Computed values

TASK run on C_O with added F near the a-SiO₂/a-InGaZnO₄ interface, distance from interface 1 into the amorphous InGaZnO₄: 4.0 Å (remark: one site in one model; shallow levels aren't counted; includes a wider rearrangement of the stack) finished: q(EF = E_VBM), a-InGaZnO₄ = 5 e, stable charge state at the CBM of amorphous InGaZnO₄ = 3 e